Computed values

r2SCAN meta-GGA predicts that CaScNi2Si4 (Amm2) has an ε2 at 0.5 eV excluding the intraband (Drude) term of 37, an ε2 at 0.75 eV excluding the intraband (Drude) term of 36, an ε2 at 1 eV excluding the intraband (Drude) term of 22, an ε2 at 1.25 eV excluding the intraband (Drude) term of 14, an ε2 at 1.5 eV excluding the intraband (Drude) term of 10 and an ε2 at 2 eV excluding the intraband (Drude) term of 15. r2SCAN meta-GGA gives Sr2Ag12Al5 (R-3m) an ε2 at 3 eV excluding the intraband (Drude) term of 6.9 and an ε2 at 5 eV excluding the intraband (Drude) term of 4.0. r2SCAN+rVV10 gives Ca4PtBiO (I4mm) an ε2 at 0.5 eV excluding the intraband (Drude) term of 3.2, an ε2 at 0.75 eV excluding the intraband (Drude) term of 3.1, an ε2 at 1 eV excluding the intraband (Drude) term of 7.1, an ε2 at 1.25 eV excluding the intraband (Drude) term of 5.9, an ε2 at 1.5 eV excluding the intraband (Drude) term of 2.4 and an ε2 at 2 eV excluding the intraband (Drude) term of 4.9. r2SCAN meta-GGA predicts that Rh3Sb2As2 (P21/c) has an ε2 at 3 eV excluding the intraband (Drude) term of 17 and an ε2 at 5 eV excluding the intraband (Drude) term of 9.6. r2SCAN meta-GGA predicts that RuAl2 (I4/mmm) has an ε2 at 0.5 eV excluding the intraband (Drude) term of 0.08, an ε2 at 0.75 eV excluding the intraband (Drude) term of 3.2, an ε2 at 1 eV excluding the intraband (Drude) term of 5.5, an ε2 at 1.25 eV excluding the intraband (Drude) term of 6.1, an ε2 at 1.5 eV excluding the intraband (Drude) term of 5.1 and an ε2 at 2 eV excluding the intraband (Drude) term of 8.6. r2SCAN meta-GGA gives SrAg6Al2 (P4/mmm) an ε2 at 3 eV excluding the intraband (Drude) term of 3.8 and an ε2 at 5 eV excluding the intraband (Drude) term of 3.9. r2SCAN meta-GGA gives Lu2Zn17 (R-3m) an ε2 at 3 eV excluding the intraband (Drude) term of 22 and an ε2 at 5 eV excluding the intraband (Drude) term of 5.1. r2SCAN+rVV10 predicts that SrCaCuAl (R3m) has an ε2 at 3 eV excluding the intraband (Drude) term of 3.0 and an ε2 at 5 eV excluding the intraband (Drude) term of 3.3. r2SCAN meta-GGA gives NaAu3Ge (Pa-3) an ε2 at 0.5 eV excluding the intraband (Drude) term of 74, an ε2 at 0.75 eV excluding the intraband (Drude) term of 70, an ε2 at 1 eV excluding the intraband (Drude) term of 51, an ε2 at 1.25 eV excluding the intraband (Drude) term of 46, an ε2 at 1.5 eV excluding the intraband (Drude) term of 35 and an ε2 at 2 eV excluding the intraband (Drude) term of 23. r2SCAN meta-GGA gives Ba2Pt4InSn (P-3m1) an ε2 at 3 eV excluding the intraband (Drude) term of 6.5 and an ε2 at 5 eV excluding the intraband (Drude) term of 5.1. r2SCAN meta-GGA predicts that TaV (Cmcm) has an ε2 at 3 eV excluding the intraband (Drude) term of 19 and an ε2 at 5 eV excluding the intraband (Drude) term of 12. r2SCAN meta-GGA predicts that VRhAu (Cmcm) has an ε2 at 0.5 eV excluding the intraband (Drude) term of 57, an ε2 at 0.75 eV excluding the intraband (Drude) term of 40, an ε2 at 1 eV excluding the intraband (Drude) term of 31, an ε2 at 1.25 eV excluding the intraband (Drude) term of 33, an ε2 at 1.5 eV excluding the intraband (Drude) term of 40 and an ε2 at 2 eV excluding the intraband (Drude) term of 36. r2SCAN meta-GGA gives SrAgAu10 (Pmmm) an ε2 at 3 eV excluding the intraband (Drude) term of 8.2 and an ε2 at 5 eV excluding the intraband (Drude) term of 4.7. r2SCAN+rVV10 gives AgPb2Cl6 (P42/mnm) an ε2 at 0.5 eV excluding the intraband (Drude) term of 7.4, an ε2 at 0.75 eV excluding the intraband (Drude) term of 4.2, an ε2 at 1 eV excluding the intraband (Drude) term of 2.1, an ε2 at 1.25 eV excluding the intraband (Drude) term of 1.0, an ε2 at 1.5 eV excluding the intraband (Drude) term of 1.0 and an ε2 at 2 eV excluding the intraband (Drude) term of 0.87. r2SCAN meta-GGA predicts that NiIrPt6 (I4/mmm) has an ε2 at 3 eV excluding the intraband (Drude) term of 12 and an ε2 at 5 eV excluding the intraband (Drude) term of 4.8. r2SCAN meta-GGA predicts that Y3MgPd8 (R3m) has an ε2 at 3 eV excluding the intraband (Drude) term of 11 and an ε2 at 5 eV excluding the intraband (Drude) term of 6.8. r2SCAN meta-GGA gives SrPd2InGa2 (P-3m1) an ε2 at 3 eV excluding the intraband (Drude) term of 8.3 and an ε2 at 5 eV excluding the intraband (Drude) term of 4.8. r2SCAN meta-GGA gives YZr4N6 (Cmcm) an ε2 at 3 eV excluding the intraband (Drude) term of 3.2 and an ε2 at 5 eV excluding the intraband (Drude) term of 7.9. r2SCAN meta-GGA predicts that Ti2Sb (Pnma) has an ε2 at 0.5 eV excluding the intraband (Drude) term of 68, an ε2 at 0.75 eV excluding the intraband (Drude) term of 35, an ε2 at 1 eV excluding the intraband (Drude) term of 30, an ε2 at 1.25 eV excluding the intraband (Drude) term of 27, an ε2 at 1.5 eV excluding the intraband (Drude) term of 25 and an ε2 at 2 eV excluding the intraband (Drude) term of 19. r2SCAN meta-GGA gives NdB6 (Pm-3m) an ε2 at 0.5 eV excluding the intraband (Drude) term of 8.3, an ε2 at 0.75 eV excluding the intraband (Drude) term of 2.2, an ε2 at 1 eV excluding the intraband (Drude) term of 0.84, an ε2 at 1.25 eV excluding the intraband (Drude) term of 0.48, an ε2 at 1.5 eV excluding the intraband (Drude) term of 0.49 and an ε2 at 2 eV excluding the intraband (Drude) term of 0.55. r2SCAN meta-GGA predicts that Ta4GaSi (P4/mcc) has an ε2 at 0.5 eV excluding the intraband (Drude) term of 51, an ε2 at 0.75 eV excluding the intraband (Drude) term of 29, an ε2 at 1 eV excluding the intraband (Drude) term of 22, an ε2 at 1.25 eV excluding the intraband (Drude) term of 23, an ε2 at 1.5 eV excluding the intraband (Drude) term of 25 and an ε2 at 2 eV excluding the intraband (Drude) term of 24. r2SCAN meta-GGA predicts that Zr2PtN (Cmcm) has an ε2 at 0.5 eV excluding the intraband (Drude) term of 60, an ε2 at 0.75 eV excluding the intraband (Drude) term of 35, an ε2 at 1 eV excluding the intraband (Drude) term of 22, an ε2 at 1.25 eV excluding the intraband (Drude) term of 22, an ε2 at 1.5 eV excluding the intraband (Drude) term of 21 and an ε2 at 2 eV excluding the intraband (Drude) term of 18. r2SCAN meta-GGA gives ThNi (Pnma) an ε2 at 3 eV excluding the intraband (Drude) term of 15 and an ε2 at 5 eV excluding the intraband (Drude) term of 9.4. r2SCAN meta-GGA gives La2Pd3AuGe4 (P-4m2) an ε2 at 0.5 eV excluding the intraband (Drude) term of 57, an ε2 at 0.75 eV excluding the intraband (Drude) term of 34, an ε2 at 1 eV excluding the intraband (Drude) term of 24, an ε2 at 1.25 eV excluding the intraband (Drude) term of 20, an ε2 at 1.5 eV excluding the intraband (Drude) term of 17 and an ε2 at 2 eV excluding the intraband (Drude) term of 12. r2SCAN meta-GGA gives Co2NiRh5 (I4/mmm) an ε2 at 3 eV excluding the intraband (Drude) term of 15 and an ε2 at 5 eV excluding the intraband (Drude) term of 5.1. r2SCAN meta-GGA gives Cu5Ga (P-62m) an ε2 at 3 eV excluding the intraband (Drude) term of 6.8 and an ε2 at 5 eV excluding the intraband (Drude) term of 6.7. r2SCAN meta-GGA gives ScRhAs (Pnma) an ε2 at 3 eV excluding the intraband (Drude) term of 15 and an ε2 at 5 eV excluding the intraband (Drude) term of 8.8. r2SCAN meta-GGA gives HfPdAs (P-62m) an ε2 at 3 eV excluding the intraband (Drude) term of 15 and an ε2 at 5 eV excluding the intraband (Drude) term of 10. r2SCAN meta-GGA gives Ba2Au4Zn3In (P-4m2) an ε2 at 0.5 eV excluding the intraband (Drude) term of 78, an ε2 at 0.75 eV excluding the intraband (Drude) term of 56, an ε2 at 1 eV excluding the intraband (Drude) term of 39, an ε2 at 1.25 eV excluding the intraband (Drude) term of 25, an ε2 at 1.5 eV excluding the intraband (Drude) term of 26 and an ε2 at 2 eV excluding the intraband (Drude) term of 17. r2SCAN meta-GGA gives Mg4Zr3 (I4/mmm) an ε2 at 0.5 eV excluding the intraband (Drude) term of 38, an ε2 at 0.75 eV excluding the intraband (Drude) term of 45, an ε2 at 1 eV excluding the intraband (Drude) term of 43, an ε2 at 1.25 eV excluding the intraband (Drude) term of 35, an ε2 at 1.5 eV excluding the intraband (Drude) term of 30 and an ε2 at 2 eV excluding the intraband (Drude) term of 23. r2SCAN meta-GGA predicts that YMgCuZn (F-43m) has an ε2 at 3 eV excluding the intraband (Drude) term of 18 and an ε2 at 5 eV excluding the intraband (Drude) term of 6.5. r2SCAN meta-GGA gives Hf3Pd2Si3 (Cmcm) an ε2 at 0.5 eV excluding the intraband (Drude) term of 22, an ε2 at 0.75 eV excluding the intraband (Drude) term of 26, an ε2 at 1 eV excluding the intraband (Drude) term of 26, an ε2 at 1.25 eV excluding the intraband (Drude) term of 26, an ε2 at 1.5 eV excluding the intraband (Drude) term of 23 and an ε2 at 2 eV excluding the intraband (Drude) term of 21.